Crystal, Case, Functional, Remark, Result
an O vacancy near the interface of amorphous SiO2 on β-Ga2O3(-201), "1.2 Å into the β-Ga2O3 from interface 2, total charge +1, reaction: H in the O vacancy → the vacancy + H on a nearby anion", r2SCAN + transition-state theory with a kT/h prefactor, one path at one site in one model; may include a change elsewhere in the stack; not checked against measurements, log10 of the zero-point-corrected forward rate per second (at 125 °C) -13.2; log10 of the zero-point-corrected forward rate per second (at 400 °C) -2.3; log10 of the zero-point-corrected reverse rate per second (at 125 °C) 8.0; log10 of the zero-point-corrected reverse rate per second (at 400 °C) 10.2
a Si dangling bond (backed by two Si and one O) near the interface of HfO2/SiO2 on Si(001) (model 2), "0.5 Å into the Si from interface 4, the lower (001) face of Si against SiO2, total charge -1, reaction: Si-H → H in one of that atom's back bonds", r2SCAN + transition-state theory with a kT/h prefactor, "one path at one site in one model; a carrier stays in the bands, so the reacting atoms have another charge; the same calculation in HSE06 missed its lab check", log10 of the zero-point-corrected forward rate per second (at 125 °C) -11.2; log10 of the zero-point-corrected forward rate per second (at 400 °C) -1.1
vacant O site near the boundary between non-crystalline HfO2 and non-crystalline SiO2 (model 2), "2.6 Å into the amorphous HfO2 from interface 1, total charge 0, reaction: the O vacancy + H2 → 2 H on its cations", r2SCAN+rVV10 + transition-state theory with a kT/h prefactor, one path at one site in one model; not checked against measurements, log10 of the zero-point-corrected forward rate per second (at 125 °C) 5.7; log10 of the zero-point-corrected forward rate per second (at 400 °C) 8.9
oxygen vacancy (V_O) in the vicinity of the SiO2/Si(001) interface, "5.9 Å into the amorphous SiO2 from interface 1, total charge 0, reaction: Si-Si + HCl → Si-Cl + H-Si", HISS + transition-state theory with a kT/h prefactor, one path at one site in one model; an end point may not be fully relaxed; may include a change elsewhere in the stack; not checked against measurements, log10 of the zero-point-corrected forward rate per second (at 125 °C) -13.2; log10 of the zero-point-corrected forward rate per second (at 400 °C) -2.3; log10 of the zero-point-corrected reverse rate per second (at 125 °C) -7.3; log10 of the zero-point-corrected reverse rate per second (at 400 °C) 1.2